Calculated properties

[rev-vdW-DF2] acac ligand loss from Al(acac)* to give Al* + acac* on Cu(111), acac: acetylacetonate (remark: this method puts whole depositions too far uphill): reaction energy (each species adsorbed separately) = 2.30 eV
[r2SCAN+rVV10] clean (110)-oriented NiAl surface, Ga atom (bonded to 3 C, and to Ni and 2 Al of the surface) of intact adsorbed GaEt3, adsorbed at an areal density of 1.08/nm² (remark: at best metastable, as a reacted form is lower): shortest bond length Ga-C = 1.99 Å, longest bond length Ga-C = 2.12 Å, bond length Ga-Ni (to the surface) = 2.49 Å, shortest bond length Ga-Al (to the surface) = 2.71 Å, longest bond length Ga-Al (to the surface) = 2.72 Å, height above the adsorbate-free surface's top heavy atom = 2.1 Å
[CCSD(T)//ωB97X-D3(BJ)] gaseous LaCl3(OH2), name: aquatrichlorolanthanum (remark: not checked against measurements): vertical ionization energy = 10.98 eV, adiabatic ionization energy = 9.85 eV, vertical electron affinity = 0.61 eV, adiabatic electron affinity = 0.96 eV, anion vertical detachment energy = 1.45 eV
[DD-r2SCAN] wurtzite AlN, boron-for-aluminum substitution adjacent to the hydrogen interstitial (B_Al–H_i), lowest-energy configuration for each charge state (remark: not checked against measurements): relaxation volume (charge +1, Fermi level at the valence band top) = -3.1 Å³, relaxation volume (charge +1, Fermi level at the conduction band bottom) = 3.9 Å³, slope of the formation energy with tensile biaxial strain in the (001) plane (charge +1, Fermi level at the valence band top) = 123 meV/%, slope of the formation energy with tensile strain under uniaxial stress along [100] (charge +1, Fermi level at the valence band top, minimum over orientations) = 1 meV/%, slope of the formation energy with tensile strain under uniaxial stress along [100] (charge +1, Fermi level at the valence band top, maximum over orientations) = 130 meV/%
[r2SCAN] an extra Ru atom in amorphous Ni60Nb40, relaxed from the largest voids, mean over sites (remark: a learned potential made the glass): Bader charge of Ru (at rest) = -0.87 e, Bader volume of Ru (at rest) = 17.0 Å³, magnetic moment of Ru (at rest) = 0.0 μB, distance from Ru to its nearest atom (at rest) = 2.44 Å
[r2SCAN] amorphous InGaZnO_x (In/Ga/Zn molar ratio 1/2/1), Ga atom (bonded to 4 O; 3.46 Å from the defect) at an O vacancy holding two H (charge 0; as two H on metals; the missing O was bonded to 1 In, 2 Ga and 1 Zn; nearest metals Ga at 1.8 Å, Ga at 2.1 Å, In at 2.1 Å, Zn at 2.6 Å and Zn at 3.6 Å) (remark: such values missed their lab check; a learned potential made the glass): quadrupole coupling C_Q of ⁷¹Ga = -22.9 MHz, field-gradient asymmetry η = 0.79
[PBE0-D3(BJ)] gaseous PtCl2(PMe3)2: dipole moment = 0.01 D, HOMO energy = -6.09 eV, calculated HOMO-LUMO gap = 5.33 eV, zero-point energy = 611.0 kJ/mol, standard entropy at 298 K = 583 J/(mol K), harmonic wavenumber of the strongest infrared band = 967 cm-1
[DD-r2SCAN] diamond cubic Si [Fd-3m], manganese interstitial (Mn_i), lowest-energy configuration for each charge state: relaxation volume (charge +2, Fermi level at the valence band top) = 9.9 Å³, relaxation volume (charge +2, Fermi level at the conduction band bottom) = 4.5 Å³, slope of the formation energy with tensile biaxial strain in the (001) plane (charge +2, Fermi level at the valence band top) = -78 meV/%, slope of the formation energy with tensile strain under uniaxial stress along [110] (charge +2, Fermi level at the valence band top) = -36 meV/%
[r2SCAN] InGaZnO4 (amorphous), 11 non-hydroxyl O atoms (those within 4 Å of the defect) at interstitial H (charge -1; as a hydroxyl; nearest metals Zn at 2.6 Å, Ga at 2.7 Å, In at 2.7 Å, Zn at 2.8 Å and Ga at 2.8 Å) (remark: not checked against measurements; a learned potential made the glass; metals trap two of the electrons, and in HSE06 such forms are almost never as stable as charge +1; without the cell's charged background, about 0.2 eV higher per unit of positive charge): mean initial-state O 1s binding-energy shift (relative to the same atoms without the defect) = -0.10 eV
[PBE0-D3(BJ)] gas-phase reaction ZnH(NiPr2) → ZnH + NiPr2: Zn-N distance to the leaving ligand in the reactant = 1.816 Å, total Wiberg-Mayer bond order to the leaving ligand = 0.45, relaxed force constant of the bond that breaks = 330 N/m, Bader charge on the leaving ligand in the reactant = -0.53 e, electronic dissociation energy to unrelaxed fragments = 310 kJ/mol
[DLPNO-CCSD(T)/CBS//B3LYP-D4 plus ωB97M-V/SMD solvation] rupture of the Si–N linkage upon OH⁻ attack on Si(NH2)2(OH)–N(SiH3)2 (a molecular model of silicon nitride) in aqueous media, extra explicit waters: 3, etchant: 1 M, mechanism: associative (remark: this method missed its lab check; the change with temperature is unreliable; ωB97M-V's Si-N barriers are far below those from measured etch rates): log10 of the Eyring rate per bond in s⁻¹ (80 °C, 1 mol/L of etchant) = 3.0
[RPBE on rescaled r2SCAN geometries] Mo [Im-3m], self-supporting film (orientation (100), thickness 1.1 nm), 7 atomic planes, ordered array of 10.1 Cl adatoms per nm² on the upper surface (remark: this method missed its lab check on elements' work functions): work function (mean of the top and bottom faces) = 4.24 eV
[transition-state theory on r2SCAN+rVV10] amorphous SiO2 with 4.1 OH/nm², reaction Mo(CO)6 → Mo(CO)5* + CO at a full inhibitor layer of bis(dimethylamino)dimethylsilane (bound by SiMe2(NMe2)2 + H* → SiC4H12N* + C2H7N; 2.1 per nm²), less one molecule per cell,, 1.45 nm² periodic slab, gas held at 10 Pa (remark: not checked against measurements; one patch of a glass that a learned potential made; the reference layer relaxed to a lower form; the slab has a lower form; with estimated vibrations): log10 of the net rate per site in s⁻¹, ignoring competing reactions (150 °C) = -10.4, log10 of the net rate per site in s⁻¹, ignoring competing reactions (250 °C) = -8.4, log10 of the net rate per site in s⁻¹, ignoring competing reactions (350 °C) = -7.0
[r2SCAN] ordered Hf0.5Zr0.5O2 [Pc], manganese-for-hafnium substitution (MnHf), alloy with ordered site occupancies, energetically preferred defect structure taken separately for each charge (remark: the supercell may bias an open shell's anisotropy; not checked against measurements): slope of the formation energy with tensile biaxial strain in the (001) plane (charge -2, Fermi level at the valence band top) = -49 meV/%, slope of the formation energy with tensile strain under uniaxial stress along [100] (charge -2, Fermi level at the valence band top) = 26 meV/%
[PBEsol] polar orthorhombic (Pca21) HfO2 with Ti on 6.25% of the cation sites, (111) film at +2% biaxial strain, one quasi-random Hf30Ti2O64 cell, uniform polarization reversal through the tetragonal structure (remark: the same calculation in r2SCAN+rVV10 missed its lab check; the tetragonal structure is distorted; real films switch at far lower fields): intrinsic coercive field from the path's steepest slope (forward) = 10.9 MV/cm, intrinsic coercive field from the path's steepest slope (backward) = 17.2 MV/cm
[ωB97M-V//r2SCAN+rVV10] amorphous HfO2 with 6.7 OH/nm², reaction C5H13O3Si* + H* → C5H14O3Si at a full inhibitor layer of trimethoxy(propyl)silane (bound by Si(nPr)(OMe)3 + H* → SiC5H13O2* + CH4O; 2.5 per nm²), 1.19 nm² surface unit cell (remark: r2SCAN+rVV10 missed its lab check on layers' densities and losses; one patch of a glass that a learned potential made): reaction energy (to the adsorbed products) = 1.21 eV, reaction energy (to the separated products) = 2.36 eV, desorption energy of the gaseous product = 1.15 eV
[harmonic transition-state theory on RPBE//rev-vdW-DF2] reaction Ir(acac)3* → Ir(CH3C(O)CC(CH3)O)(acac)2* + H* on Ir(111) precovered with 3.7 NH per nm², 1.61 nm² cell, acac: acetylacetonate (remark: the layer rearranges into a higher form than its reference, and a lower one may exist; the search may have missed a lower arrangement of the layer; may be too fast, as any rise to the separated fragments isn't counted; the reactant is unbound in this method, so this means little): log10 of the forward rate constant in s⁻¹ (200 °C) = -20.9, log10 of the forward rate constant in s⁻¹ (300 °C) = -15.6, log10 of the forward rate constant in s⁻¹ (400 °C) = -11.8
[RPBE//r2SCAN+rVV10] F/W(110) with 21.2 F atoms nm⁻² adsorbed on the originally clean surface, removal of one surface atom as WF6(g), surface unit cell of 0.85 nm² (remark: not checked against measurements; a rebuilt layer, which a real surface needn't reach; an upper bound): removal energy (at the easiest site found, with any ligands taken from the surface) = -0.55 eV
[binary-encounter-Bethe (BEB) theory on Hartree-Fock orbitals with an ωB97M-V threshold] gaseous InCl(NMe2), name: chloro(dimethylamido)indium (remark: not checked against measurements): electron-impact ionization rate coefficient (Maxwellian electrons, kT = 2 eV) = 6.4e-16 m³/s, electron-impact ionization rate coefficient (Maxwellian electrons, kT = 3 eV) = 4.3e-15 m³/s, electron-impact ionization rate coefficient (Maxwellian electrons, kT = 5 eV) = 2.4e-14 m³/s, electron-impact ionization rate coefficient (Maxwellian electrons, kT = 10 eV) = 1.1e-13 m³/s
[harmonic transition-state theory on optB88-vdW//rev-vdW-DF2] surface step MoO2Br2* + SiCl3* → MoO2Br* + SiBrCl3* on the silicon-terminated (110) face of Mo3Si (remark: the same calculation in rev-vdW-DF2 missed its lab check on barriers): log10 of the forward rate constant in s⁻¹ (200 °C, per site at unit coverages) = -1.0, log10 of the forward rate constant in s⁻¹ (300 °C, per site at unit coverages) = 1.7, log10 of the forward rate constant in s⁻¹ (400 °C, per site at unit coverages) = 3.5
[RPBE on rescaled rev-vdW-DF2 geometries] S penetration into Rh(111), S areal density 1.8 nm⁻², initial state: most stable surface site, final state: most stable subsurface site no deeper than 2.15 Å (remark: not checked against measurements; the saddle leads to a state with a displaced host atom): overall barrier (without zero-point energy) = 2.46 eV
[rev-vdW-DF2] AlH(CH3)2F adsorbed on IrAl(110) exposing both Al and Ir atoms (remark: a bond is so stretched that an adsorbate may be little more than its pieces; some starts fell apart, so it may be short-lived): net Bader charge on the adsorbate = 0.07 e, work function change on adsorption (one adsorbate per 1.02 nm²) = -0.35 eV, highest harmonic wavenumber of the adsorbate = 3014 cm-1
[transition-state theory on optB88-vdW//r2SCAN+rVV10 (no better than guessing on published processes)] amorphous WO3 with 4.1 OH per nm² (a model of tungsten's native oxide) versus methylated amorphous SiO2 (a model of SiOCH), with 2.8 Si-CH3 and 1.4 OH per nm², initial uptake of bis(ethylcyclopentadienyl)ruthenium after the inhibitor bis(dimethylamino)dimethylsilane (100 Pa; a layer with a one-molecule gap in each cell wherever it stays, which leaves SiOCH with none), precursor at 10 Pa (remark: r2SCAN+rVV10 missed its lab check on sticking probabilities; first steps on ideal surfaces, not a film's selectivity; one patch of a glass that a learned potential made; the slab may have a lower form; this approach missed its lab check on selectivity; uptake on SiOCH may be too high; uptake on oxidised W is rough): log10 of the uptake rate on oxidised W over that on SiOCH (250 °C) = 4.0, log10 of the uptake rate on oxidised W over that on SiOCH (350 °C) = 2.5
[r2SCAN ΔSCF on r2SCAN+rVV10 geometries] clean CoSi2(111) surface with Si–Co–Si trilayer termination, surface Co atom (bonded to 7 Si, and to Zr of the adsorbate; 0.6 Å below the adsorbate-free surface's top heavy atom; one of 3 alike) beside intact adsorbed Zr(NEtMe)4, adsorbed at an areal density of 0.91/nm² (remark: its lab check passed, but had no case like this; its calibration, in a metal, may not carry over): core-level Co 2p3/2 binding energy (from the Fermi level, calibrated to one measured line) = 778.38 eV
[scalar-relativistic MP2] a free neutral La atom, lowest spin-unrestricted state found: net number of unpaired spins = 1
[transition-state theory on ωB97M-V//r2SCAN+rVV10] W native oxide, modeled as a-WO3 with 4.1 OH/nm², Mo(CO)6 adsorbed, 1.46 nm² periodic slab, gas held at 10 Pa (remark: not checked against measurements; one patch of a glass that a learned potential made): log10 of the equilibrium fractional coverage by the intact molecule, ignoring reactions (250 °C) = -7.3
[r2SCAN] amorphous InGaZnO_x (In/Ga/Zn molar ratio 2/1/2), Zn atom (neighbours O at 1.91, 1.94 and 2.04 Å; nearest metal Ga at 3.01 Å; 1.86 Å from the defect) at an O vacancy (charge +1; the missing O was bonded to 1 In, 1 Ga and 1 Zn; nearest metals Ga at 1.8 Å, Zn at 1.9 Å, In at 2.4 Å, Zn at 3.3 Å and Zn at 3.4 Å) (remark: a learned potential made the glass; this form is never the stable one in HSE06): net s spin on the atom (in its PAW sphere) = 0.043 electrons, net p spin on the atom (in its PAW sphere) = 0.049 electrons, net d spin on the atom (in its PAW sphere) = 0.007 electrons
[rev-vdW-DF2] one Hf atom on free-standing pristine monolayer 1H-NbS2 (remark: the same calculation in r2SCAN+rVV10 missed its lab check): binding energy (at its deepest site, against the free atom, positive if bound) = 7.72 eV, energy relative to the free atom (at the transition state for passing through) = -4.68 eV, energy relative to bulk Hf (at its deepest site) = -1.24 eV, energy relative to bulk Hf (at the transition state for passing through) = 1.80 eV
[r2SCAN on r2SCAN+rVV10 geometries] amorphous phase of TiO2, reaction Ti-O + NH3 → Ti-NH2 + H-O of one molecule with one Ti-O bond, breaking one 1.92 Å bond, chosen for its low saddle-point energy, between an attacked Ti with 5 O ligands and a leaving O linking 3 Ti at 105° and 114° to the bond (remark: barely checked against measurements; a learned potential made the glass; other bonds change too; probably about 0.2 eV too low, to judge by coupled cluster on molecules; the search is unsure in glasses with a metal; includes the molecule's move from another atom, where it may react more easily; the attacked bond doesn't fully break): activation barrier (from the molecule's lowest state beside the bond) = 1.17 eV
[PBE0-D3(BJ)//ωB97X-D3(BJ)] gas-phase dissociative ionization e⁻ + IrCp(CO)(py) → IrCp(CO) + pyridine⁺ + 2 e⁻, py: pyridine (remark: not checked against measurements; a ground state's spin is unsure): thermochemical threshold energy at 0 K = 10.80 eV
[LC-ωPBE-D3(BJ)/SMD//B3LYP-D4 with no outer waters] the aqueous conversion of [Cu(C4H5O6)(H2O)5]⁺ (octahedral, doublet, ligand bound by 1 carboxyl O, protonated at alcohol O ×2 and carboxyl O) to [Cu(C4H5O6)(H2O)3]⁺ (octahedral, doublet, ligand bound by 2 alcohol OH and 1 carboxyl O, protonated at carboxyl O and coordinated alcohol O ×2), balanced by liquid water; ligand, in any protonation state: L-tartrate (remark: not checked against measurements): standard Gibbs energy change at 25 °C = -4.0 kJ/mol
[HSE06-D3(BJ)//r2SCAN+rVV10] bare β-Si3N4(10-10), etch step Br2(g) → Br (on 1 N) + Br (on 1 Si), with the surface's N-Si parted (Br2 breaking its Br-Br bond), 1.32 nm² cell (remark: not checked against measurements): reaction energy (from the separated reactants to the product) = -3.58 eV